We ran DFT (r2SCAN) on ordered Zn0.5Cd0.5Ga2O4 (space group F-43m, no. 216) and found that its energy of mixing from ZnGa2O4 and CdGa2O4 in the Fd-3m structure is 15.79 meV/atom.